First-principles data

r²SCAN+rVV10 run on Au3Bi2Sb2 (C2/m, no. 12) finished: free-carrier plasma frequency = 5.78 eV, RMS Fermi velocity = 9.29 ×10⁵ m/s, ρ_0λ product = 14.5 ×10⁻¹⁶ Ω m², lowest free-carrier plasma energy = 4.25 eV, max. plasma freq. = 7.00 eV, resistivity–mean free path product along the best axis = 10.7 ×10⁻¹⁶ Ω m²
r²SCAN run on AgAuGa4 (P4/mmm, no. 123) finished: free-carrier plasma frequency = 7.66 eV, RMS Fermi velocity = 11.9 ×10⁵ m/s, ρ_0λ product = 10.3 ×10⁻¹⁶ Ω m², lowest free-carrier plasma energy = 7.42 eV, max. plasma freq. = 7.78 eV, resistivity–mean free path product along the best axis = 9.90 ×10⁻¹⁶ Ω m²
r²SCAN run on TiW (Cmmm) finished: free-carrier plasma frequency = 3.68 eV, RMS Fermi velocity = 2.81 ×10⁵ m/s, ρ_0λ product = 11.6 ×10⁻¹⁶ Ω m², lowest free-carrier plasma energy = 3.53 eV, max. plasma freq. = 3.93 eV, resistivity–mean free path product along the best axis = 10.7 ×10⁻¹⁶ Ω m²
r²SCAN run on Ni14PtRh (Amm2, no. 38) finished: free-carrier plasma frequency = 5.23 eV, RMS Fermi velocity = 3.31 ×10⁵ m/s, ρ_0λ product = 7.84 ×10⁻¹⁶ Ω m², lowest free-carrier plasma energy = 4.54 eV, max. plasma freq. = 5.82 eV, resistivity–mean free path product along the best axis = 6.27 ×10⁻¹⁶ Ω m²
r²SCAN run on Ga2Ni3Sr (P6/mmm, no. 191) finished: free-carrier plasma frequency = 4.51 eV, RMS Fermi velocity = 7.01 ×10⁵ m/s, ρ_0λ product = 18.4 ×10⁻¹⁶ Ω m², lowest free-carrier plasma energy = 2.33 eV, max. plasma freq. = 7.09 eV, resistivity–mean free path product along the best axis = 8.05 ×10⁻¹⁶ Ω m²
r²SCAN run on Au4Ga3La2Zn (P-4m2, no. 115) finished: free-carrier plasma frequency = 4.26 eV, RMS Fermi velocity = 5.18 ×10⁵ m/s, ρ_0λ product = 15.1 ×10⁻¹⁶ Ω m², lowest free-carrier plasma energy = 2.93 eV, max. plasma freq. = 4.79 eV, resistivity–mean free path product along the best axis = 11.9 ×10⁻¹⁶ Ω m²
r²SCAN run on Ga3Ge2IrSc3 (P-62m, no. 189) finished: free-carrier plasma frequency = 2.86 eV, RMS Fermi velocity = 4.71 ×10⁵ m/s, ρ_0λ product = 29.3 ×10⁻¹⁶ Ω m², lowest free-carrier plasma energy = 2.75 eV, max. plasma freq. = 3.06 eV, resistivity–mean free path product along the best axis = 21.7 ×10⁻¹⁶ Ω m²
r²SCAN run on NiScY (C2/m, no. 12) finished: free-carrier plasma frequency = 2.69 eV, RMS Fermi velocity = 2.78 ×10⁵ m/s, ρ_0λ product = 20.0 ×10⁻¹⁶ Ω m², lowest free-carrier plasma energy = 2.29 eV, max. plasma freq. = 3.05 eV, resistivity–mean free path product along the best axis = 15.9 ×10⁻¹⁶ Ω m²